{"formula": "polar orthorhombic HfO2", "sg": "No. 29", "case": "Al_Hf–Ta_Hf pair, charge -1, spin 1/2, about C1 symmetry, nucleus: Hf with 7 O at 2.02 to 2.28 Å, 3.42 Å from the atom with the most spin", "xc": "PBEsol on HSE06 geometries", "remark": "hardly checked against measurements for such a metal; the electron may be partly the host's own; the isotropic part lacks core polarization", "¹⁷⁷Hf isotropic hyperfine parameter a_iso [MHz]": 15.2, "¹⁷⁷Hf anisotropic hyperfine parameter b (A∥ = a + 2b) [MHz]": 0.48}